Calculated properties

[DFT (r2SCAN)] Al substituting for Sc at the coincidence interface of Al3Sc(111) with Si-terminated 3C-SiC(111), most stable site, one antisite atom per 1.16 nm², matched at 4:13 surface cells, rotated by 13.9°, SiC strained by 4.1% and 4.1% (remark: an idealized interface, with no sites tried inside the SiC): smallest Al-Si interatomic spacing involving the antisite atom = 2.50 Å, nearest-neighbour Al-Al distance of the antisite atom = 2.78 Å, AIM charge of the Al antisite = 0.78 e, Voronoi volume of the Al antisite = 16.8 Å3